Calculated properties

Calculations on the recoil ejection of AlF from the surface of rearranged form of amorphous Al2O3 with F, then modified (O replaced by 2 F: 5.4 per nm²) (collective outward-normal kick to AlF including bridging ligands, 1 Al-O, 3 Al-F and 1 F-Al surface bonds, Al 2.14 Å below the highest atom, 1.11 nm² cell, 0 K) with RPBE on r2SCAN geometries (remark: not checked against measurements; a learned potential made the glass) yield an unrelaxed binding energy of AlF (cost of removal as a neutral unit, all atoms fixed) of 11.53 eV.
Calculations on the recoil ejection of SO3 from the surface of monolayer of MoS2, then modified (S replaced by 2 O: 5.7 per nm²) (kick along the outward normal to the group SO3 as a whole with ligands that it shared with its neighbours, which has 1 S-O and 1 O-Mo bonds to the surface and whose S lies 0.71 Å below the highest atom, 1.40 nm² cell at 0 K) with r2SCAN (remark: not checked against measurements) yield an unrelaxed binding energy of SO3 (cost of removal as a neutral unit, all atoms fixed) of 3.27 eV.
With r2SCAN, we obtain for the recoil ejection of F from the surface of aluminum (100) (clean starting surface, added fluorine coverage 25.1 nm⁻²) (outermost F atom with 2 F-Al bonds to the surface, recoil along the outward surface normal, 1.27 nm² cell, 0 K) (remark: this method missed its lab check on differences between elements' cohesive energies) a rigid dissociation energy for loss of neutral F (no atoms relaxed) of 7.92 eV.
Calculations on the recoil ejection of Cu from the surface of copper (110) (clean starting surface, added chlorine coverage 16.7 nm⁻²) (surface-normal outward recoil, Cu with 2 Cu-Cu / 4 Cu-Cl bonds to the surface, 1.65 Å below the topmost atom, lateral cell 0.72 nm², 0 K) with PBEsol on r2SCAN geometries (remark: the same calculation in r2SCAN missed its lab check on differences between elements' cohesive energies) yield a rigid dissociation energy for loss of neutral Cu (no atoms relaxed) of 4.52 eV.